Compound; System; Functional; Remark; Result
two-atom system of uncharged Na and Ba in free space; lowest-lying state found, measured from the free-atom dissociation limit; scalar-relativistic PBE0; not checked against measurements; "potential energy of interaction with the atoms 0.5 Å apart 1150.7 eV; potential energy of interaction with the atoms 0.6 Å apart 682.2 eV; potential energy of interaction with the atoms 0.7 Å apart 419.2 eV; potential energy of interaction with the atoms 0.8 Å apart 258.7 eV; potential energy of interaction with the atoms 0.9 Å apart 164.2 eV; potential energy of interaction with the atoms 1 Å apart 108.7 eV"
two-atom system of uncharged Fe and Te in free space; lowest-lying state found, measured from the free-atom dissociation limit; scalar-relativistic r2SCAN; not checked against measurements; "potential energy of interaction with the atoms 0.7 Å apart 644.5 eV; potential energy of interaction with the atoms 0.8 Å apart 397.6 eV; potential energy of interaction with the atoms 0.9 Å apart 252.9 eV; potential energy of interaction with the atoms 1 Å apart 162.3 eV; potential energy of interaction with the atoms 1.1 Å apart 102.4 eV; potential energy of interaction with the atoms 1.2 Å apart 65.37 eV"
two-atom system of uncharged C and Tc in free space; lowest-lying state found, measured from the free-atom dissociation limit; scalar-relativistic r2SCAN; not checked against measurements; "potential energy of interaction with the atoms 0.45 Å apart 729.0 eV; potential energy of interaction with the atoms 0.5 Å apart 539.8 eV; potential energy of interaction with the atoms 0.6 Å apart 308.3 eV"
two-atom system of uncharged Na and Cs in free space; lowest-lying state found, measured from the free-atom dissociation limit; scalar-relativistic PBE0; "not checked against measurements; the basis may hold a barely bound electron too tightly"; potential energy of interaction with the atoms 0.35 Å apart 3019.0 eV
an isolated pair of neutral F and Pb atoms; lowest electronic state found, relative to the separate atoms; scalar-relativistic LDA; not checked against measurements; "potential energy of interaction with the atoms 0.6 Å apart 639.1 eV; potential energy of interaction with the atoms 0.7 Å apart 372.0 eV; potential energy of interaction with the atoms 0.8 Å apart 224.9 eV"
homonuclear pair of neutral krypton atoms in isolation; lowest-lying state found, measured from the free-atom dissociation limit; scalar-relativistic MP2; the same calculation in r2SCAN missed its lab check on noble gases' repulsion below 80 eV; "potential energy of interaction with the atoms 2 Å apart 8.538 eV; potential energy of interaction with the atoms 2.2 Å apart 4.625 eV; potential energy of interaction with the atoms 2.4 Å apart 2.441 eV; potential energy of interaction with the atoms 2.6 Å apart 1.251 eV; potential energy of interaction with the atoms 2.8 Å apart 0.618 eV; potential energy of interaction with the atoms 3 Å apart 0.290 eV"
two-atom system of uncharged Mn and Zr in free space; lowest-lying state found, measured from the free-atom dissociation limit; scalar-relativistic Hartree-Fock; not checked against measurements; "potential energy of interaction with the atoms 0.6 Å apart 930.4 eV; potential energy of interaction with the atoms 0.7 Å apart 536.6 eV; potential energy of interaction with the atoms 0.8 Å apart 301.5 eV; potential energy of interaction with the atoms 0.9 Å apart 175.0 eV; potential energy of interaction with the atoms 1 Å apart 105.5 eV; potential energy of interaction with the atoms 1.1 Å apart 65.91 eV"
an isolated pair of neutral Te and Hf atoms; lowest electronic state found, relative to the separate atoms; scalar-relativistic Hartree-Fock; not checked against measurements; "potential energy of interaction with the atoms 0.9 Å apart 457.8 eV; potential energy of interaction with the atoms 1 Å apart 295.5 eV"